Simulation summary

Q: What does r2SCAN molecular dynamics give for one impact of a neutral 25 eV Ar atom on bare Si(100), with buckled dimers (p(2×2)) (incident at 55° from the normal, on a line that passes 0.80 Å from Si at the top and 1.31 Å from Si 1.4 Å below the top, slab at 0 K, depths below the host's highest atom, negative above it) (remark: one trajectory, not a mean)?
A: The kinetic energy of the target slab 537.3 fs into the simulation is 4.02 eV.

Task: estimate the rev-vdW-DF2 result for an ordered monolayer of the silanetriol C4H12O3Si (O-H* + R-Si(OH)3 → O-Si(OH)2R* + H2O, R = butyl) on hydroxylated monoclinic ZrO2(-111), with 4.5 bridging OH per nm² (4.51 molecules per nm², 2 per cell) (remark: this kind of calculation missed its lab check; such changes were mostly too negative; the silanes aren't cross-linked; includes a rearrangement of the surface).
Answer: ΔΦ (vacuum level shift, no band bending) -0.05 eV

Q: What does r2SCAN on r2SCAN+rVV10 geometries give for the reaction Si-O + H2S → Si-SH + H-O of one molecule with one Si-O bond in glassy HfSiO₄ (one bond chosen as representative, 1.62 Å long, coordination 4 O at the attacked Si and 2 Si at the leaving O, angle at that O 138°) (remark: not checked against measurements; a learned potential made the glass; the search is unsure in glasses with a metal)?
A: The relative energy ΔE of the reactant complex (free gas + empty glass = 0) is 0.39 eV.

Q: What does transition-state theory on rev-vdW-DF2//r2SCAN+rVV10 give for the etch step (*O)2SiF2 + CF3(g) → (*O)SiF2• + *OCF3 (CF3• breaking the Si-O back bond, from the O side; once the site has reacted with 1 HF) on amorphous SiO2 with 4.1 F per nm² (at a site where one Si atom starts bonded to F at 1.56, F at 1.57, O at 1.60, O at 1.60 Å, 1.45 nm² cell) (remark: r2SCAN+rVV10 missed its lab check on barriers; a structure isn't fully relaxed; one patch of a glass that a learned potential made; one site of one small amorphous model; semilocal DFT tends to lower or remove radicals' barriers; the surface is metastable, as it has a lower form)?
A: The log10 of the rate per empty site in s⁻¹ for gas-phase reactant at 1 Torr crossing the barrier at 25 °C is -50.0, the log10 of the rate per empty site in s⁻¹ for gas-phase reactant at 1 Torr crossing the barrier at 250 °C is -27.8 and the log10 of the rate per empty site in s⁻¹ for gas-phase reactant at 1 Torr crossing the barrier at 600 °C is -15.9.